Computed values

- GaN, F_i–Va_Ga, μ_tot(q = -2) = 0 μB, μ_tot(q = -3) = 1 μB: HISS (remark: one charge is never the lowest (negative U); this method missed its lab check) (2-/3-) charge transition level above the VBM 3.28 eV, (2-/3-) charge transition level below the CBM 0.78 eV
- rutile SnO2, Cd_Sn, μ_tot(q = -1) = 1 μB, μ_tot(q = -2) = 0 μB: DD-r2SCAN (-/2-) charge transition level above the VBM 1.72 eV, (-/2-) charge transition level below the CBM 2.26 eV
- corundum (Al2O3), As_O, μ_tot(q = +1) = 0 μB, μ_tot(q = 0) = 1 μB: HSE06 (+/0) charge transition level above the VBM 3.84 eV, (+/0) charge transition level below the CBM 4.28 eV
- polar orthorhombic HfO2 (Pca2_1), Al_Hf, μ_tot(q = 0) = 1 μB, μ_tot(q = -1) = 0 μB: HSE06 (remark: the same atoms are lower as another defect) (0/-) charge transition level above the VBM 1.03 eV, (0/-) charge transition level below the CBM 5.06 eV